HSE06 on r²SCAN geometries gives an O atom (bonded to 2 Ga and 2 Zn; 2.85 Å from the defect) at interstitial H (charge -1; as a hydroxyl; nearest metals Zn at 2.4 Å, Ga at 2.6 Å, In at 2.7 Å, In at 2.8 Å and Ga at 3.0 Å) in amorphous In-Ga-Zn oxide (In:Ga:Zn = 2:3:1) (remark: such values missed their lab check; a learned potential made the glass; it may ionize in a larger cell; metals trap two of the electrons, and in HSE06 such forms are almost never as stable as charge +1) a ¹⁷O NMR quadrupolar coupling parameter C_Q of -1.74 MHz.
a mean-field microkinetic model on optB88-vdW//rev-vdW-DF2 (worse than guessing on published processes) predicts that thermal ALD of NiSi on Ni/Si-terminated NiSi(010) (axes b < a < c) from Ni(iPr-amd)2, then SiH4, then H2 (doses: 10 Pa for 2 s then 100 Pa for 10 s then 100 Pa for 10 s, with 5 s purges, iPr-amd: N,N'-diisopropylacetamidinate) (remark: this model missed its lab check; growth from the precursor alone may be false; the precursor already loosens a ligand as it lands; the model has no sink for the precursor's carbon, so any that stays limits growth; no growth of NiSi, with solid Si3N4 favoured; that may be false, as this functional puts deposition too far uphill) has a net areal density of Ni atoms added per cycle at 100 °C of 0.00 atoms/nm², a net areal density of Si atoms added per cycle at 100 °C of 0.00 atoms/nm², a net areal density of Ni atoms added per cycle at 200 °C of 0.00 atoms/nm², a net areal density of Si atoms added per cycle at 200 °C of 0.0085 atoms/nm², a net areal density of Ni atoms added per cycle at 300 °C of 0.12 atoms/nm² and a net areal density of Si atoms added per cycle at 300 °C of 0.24 atoms/nm².
HSE06 hybrid DFT gives an O vacancy in the interfacial region between Al2O3 and the As-terminated In0.5Ga0.5As(001) substrate (1.3 Å into the amorphous Al2O3 from interface 2, the lower As-terminated (001) face of In0.5Ga0.5As against Al2O3, at a site bonded to 3 Al) (remark: one site in one model; this method missed its lab check) an isotropic part of the 27Al hyperfine tensor at the atom with the largest spin, charge state +1 of 404.7 MHz.
HSE06 ΔSCF predicts that an Al atom (bonded to 2 O at 1.77 to 1.94 Å, 1 C at 1.98 Å and 1 Al at 2.62 Å; 1.5 Å from the defect's centre; 1.2 Å into the amorphous Al2O3 from the interface at the C face (000-1) of 4H-SiC) at an O vacancy (charge 0; 1.8 Å into the amorphous Al2O3 from the interface at the C face (000-1) of 4H-SiC) in a stack of Al2O3 on 4H-SiC(0001) (remark: atoms' shifts narrowly missed their lab check; one small model of the interface; the frozen core made Al's shifts 12% off in test molecules) has a ΔEB(Al 2p) relative to the same atom in the defect-free system of -0.59 eV.
r2SCAN meta-GGA predicts that a beryllium-on-indium substitution complexed with a magnesium-on-indium substitution in ZB indium(III) phosphide (charge 0, Cs symmetry, local vibrational mode: the 8th highest of 11 found about its light atoms, in a phonon gap) (remark: its lab check passed, but had no case like this; the defect has a further local mode, which wasn't calculated; further local modes may be missing) has a mode frequency (harmonic) of 232 cm^-1.
ωB97X-D3(BJ) gives Pt(CH3)2(CO) + SiH2Cl2 → Pt(SiH2Cl)(CH3)2Cl(CO) (gas phase, oxidative addition) an interatomic distance of the former Si–Cl bond in the product of 3.84 Å, a Si-Cl Mayer BO (cleaved bond, product) of 0.03, a new Pt–Si bond length in the product of 2.27 Å, a Mayer bond order of the new Pt-Si bond in the product of 0.93, a new Pt–Cl bond length in the product of 2.35 Å and a Mayer bond order of the new Pt-Cl bond in the product of 0.74.
ωB97X-D3(BJ) predicts that Ir(CH2CHCH2)(CO)3 + SiH2Cl2 → IrH(CH2CHCH2)(SiHCl2)(CO)3 (gas phase, oxidative addition) has an atomic charge of Ir in the first reactant from Hirshfeld population analysis of 0.07 e, a length of the silicon–hydrogen bond that reacts in the second reactant of 1.47 Å, a Mayer bond order of the second reactant's reacting silicon–hydrogen bond of 0.94 and a silicon partial charge in reactant 2 (Hirshfeld scheme) of 0.35 e.
HSE06 hybrid DFT predicts that a nickel-on-zirconium substitution in tetragonal zirconium oxide has a minimum Ni–O interatomic distance in charge state +1 of 1.87 Å and a magnitude of the Ni displacement from its lattice site for defect charge +1 of 0.27 Å.
r²SCAN+rVV10 predicts that an O atom (in C4H10AlO; bonded to C and Al; accepting an H bond from O) of the adsorbed product of the step O-H* + AlMe2(OiPr) → O-AlMe(OiPr)* + CH4 on hydroxylated wurtzite ZnO(10-10) (OH_t 3.0 nm⁻², OH_br 3.0 nm⁻², H2O 3.0 nm⁻²) (θ = 0.75 nm⁻²) (remark: the product may have lower forms) has an interatomic distance between bonded O and C atoms of 1.42 Å, an interatomic distance between bonded O and Al atoms of 1.76 Å, a hydrogen-bond distance to the H of the donor O–H group of 1.68 Å and a height h above the top non-H atom of the adsorbate-free slab of 0.9 Å.
HISS gives a Si dangling bond (backed by two Si and one Ge) with N in place of the Si near the interface of SiO2 on Si0.75Ge0.25(110) strained to Si (Si0.75Ge0.25 side of interface 2, d = 0.9 Å) (remark: one site in one model; shallow levels aren't counted) a stable charge state q for EF anywhere in the Si0.75Ge0.25 band gap of 0.00 e.
r²SCAN+rVV10//rev-vdW-DF2 gives the elementary step H2O2* → OOH* + H* on CH2CHCH2-covered Rh(111) with 3.0 preadsorbed CH2CHCH2 per nm² (surface cell area 1.01 nm²) (remark: the same calculation in rev-vdW-DF2 missed its lab check on clean surfaces' barriers; any barrier to entering the layer is left out; the slab's lower magnetic state isn't used; a reactant or product has no intact minimum) a transition-state energy relative to the gas-phase reactant of -0.24 eV.
rev-vdW-DF2 predicts that the reaction IrCp(CO)2* → Ir(cyclo[CCHCHCHCH])(CO)2* + H* on Ir(211) precovered with 5.5 H per nm² (surface cell area 1.82 nm²) (remark: this method missed its lab check on clean surfaces' barriers) has a transition-state energy relative to the gas-phase reactant of -2.87 eV and a change in apparent activation energy relative to the clean surface, both measured from the gas phase of 1.30 eV.